{"compound": "BAs (space group F-43m) doped with Se to 1.1×10²¹ cm⁻³ (3.12% substitution of As)", "system": "periodic array of neutral dopants, at the undoped r2SCAN lattice", "method": "r²SCAN", "remark": "not checked against measurements", "change from spin-orbit coupling in the Fermi level's depth in the band (undoped host with as many electrons in rigid bands) [eV]": 0.000}
{"compound": "W substituting for Al at the Σ3 (112)[1-10] symmetric tilt grain boundary in L1_2 Al₃Sc", "system": "substituting for Al 0.9 Å from the boundary plane, one solute atom per 1.64 nm²", "method": "r²SCAN", "remark": "not checked against measurements", "segregation energy from a substitutional site in bulk Al3Sc (negative if bound) [eV]": 0.20}
{"compound": "the second intermediate in the aqueous cleavage of the Ge-O bond of Ge(OH)F2-OSiH3 (a cluster model of SiGe's oxide) by HF2⁻", "system": "3 further explicit waters, etchant at 1 mol/L, associative path; at this point: adduct", "method": "B3LYP-D4/C-PCM", "Ge-O distance (bond to the leaving group) [Å]": 1.893}
{"compound": "zinc blende GaN with Mg on 4.17% of the cation sites and Sn on 4.17% of the cation sites", "system": "stress-free, one quasi-random Ga44Mg2Sn2N48 cell", "method": "r2SCAN+rVV10", "remark": "not checked against measurements", "lattice constant a [Å]": 4.516}
{"compound": "monoclinic As2 Se3", "space_group": "C2/m, No. 12", "system": "As-site Re, on the 4i site with 6 Se neighbours at a mean 2.68 Å", "method": "DD-RSH-CAM", "remark": "a further charge may be stable; this method missed its lab check", "highest stable charge [e]": 1}
{"compound": "Ce-doped polar orthorhombic ZrO₂ (Pca2₁) with Ce on 6.25% of cation sites", "system": "(111) film at +1% biaxial strain, one quasi-random Zr30Ce2O64 cell, uniform polarization reversal with oxygen crossing the cation planes, through Pbcm", "method": "r2SCAN+rVV10", "remark": "this method missed its lab check; real films switch at far lower fields", "intrinsic coercive field from the path's steepest slope (forward) [MV/cm]": 13.8, "intrinsic coercive field from the path's steepest slope (backward) [MV/cm]": 13.9}
{"compound": "Si₂N₂O on (001)-oriented Si", "system": "N atom (bonded to 4 Si at 1.79 to 1.93 Å; 4.4 Å from the defect's centre; 0.6 Å into the amorphous Si2N2O from the interface) at an N vacancy (charge +1; 3.2 Å into the amorphous Si2N2O from the interface) in a stack", "method": "PBEsol ΔSCF on HSE06 geometries", "remark": "atoms' shifts narrowly missed their lab check; one small model of the interface", "core-level N 1s binding-energy shift (relative to the same atom without the defect) [eV]": 1.61, "initial-state part of the N 1s shift (relative to the same atom without the defect) [eV]": 1.76, "final-state (screening) part of the N 1s shift (relative to the same atom without the defect) [eV]": -0.15}
{"compound": "amorphous GeSe", "system": "one H2O molecule, at one cell's bottleneck, centred 2.07 Å from the nearest atom of the undisturbed glass, closest contact H to Se 2.00 Å", "method": "PBE0-D3(BJ) on r2SCAN+rVV10 geometries", "remark": "not checked against measurements; a learned potential made the glass; bonds of the glass change; what the saddle joins is unconfirmed; the barrier is only a lower bound for its path; a lower path may be missing", "barrier to permeation (highest point of the easiest path through the glass, relative to the free gas) [eV]": 1.04, "barrier to diffusion (highest point of the easiest path through the glass, relative to the lowest site) [eV]": 1.56}
{"compound": "Hf₀.₅Zr₀.₅O₂/SiO₂ on a (001)-oriented silicon substrate", "system": "Si atom (bonded to 4 Si at 2.34 to 2.35 Å; 2.7 Å from the defect's centre; 7.1 Å into the Si from the Si/SiO2 interface at the channel's lower face) at interstitial H (charge -1; 7.4 Å into the Si from the Si/SiO2 interface at the channel's lower face) in a stack", "method": "HSE", "remark": "one small model of the interface", "intrinsic-atomic-orbital (IAO) charge of Si (ground state) [e]": 0.00}
{"compound": "bare β-Si3N4(0001)", "system": "C atom (bonded to H and 2 C; C-C 1.36 to 1.45 Å; 3.0 Å above the adsorbate-free surface's top heavy atom; one of 2 alike) of adsorbed MgCp2 (with a ligand detached from its metal), coverage 0.67 per nm²", "method": "r2SCAN on r2SCAN+rVV10 geometries", "remark": "the surface is metastable, as it has a lower form; partly dissociated, with a bond stretched by over 18%; at best metastable, as a reacted form is lower", "Bader charge of C (ground state) [e]": -0.13, "Bader charge of C (with the core hole, counting its charge) [e]": -1.22, "adsorbate's gain of Bader electrons with the core hole (which overstates the charge transfer)": 0.21, "range of the initial-state C 1s shifts over the like atoms (highest less lowest) [eV]": 0.17}
{"compound": "Hf₂Si₂O₅N₂ in the amorphous state", "system": "reaction Hf-O + HBr → Hf-Br + H-O of one molecule with one Hf-O bond, at the bond with the lowest transition state found", "method": "r2SCAN on r2SCAN+rVV10 geometries", "remark": "barely checked against measurements; a learned potential made the glass; probably about 0.2 eV too low, to judge by coupled cluster on molecules; the search is unsure in glasses with a metal; the molecule may have easier ways to react; the attacked bond doesn't fully break", "activation barrier (from the molecule's lowest state beside the bond) [eV]": 0.14}
{"compound": "amorphous In-Ga-O with In:Ga = 1:2", "system": "O atom (neighbours Ga at 1.91 Å (which has 6 O), In at 2.09 Å (5 O), In at 2.23 Å (6 O)), defect-free, quenched sample 7, 1 eV broadening, energy scale calibrated to ZnO's measured peak", "method": "r2SCAN with a full core hole", "remark": "not checked against measurements; a learned potential made the glass", "peak cross-section of the O K-edge absorption (1st of 4 peaks) [Mb]": 0.89, "peak cross-section of the O K-edge absorption (2nd of 4 peaks) [Mb]": 0.82, "peak cross-section of the O K-edge absorption (3rd of 4 peaks) [Mb]": 0.66, "peak cross-section of the O K-edge absorption (4th of 4 peaks) [Mb]": 0.48}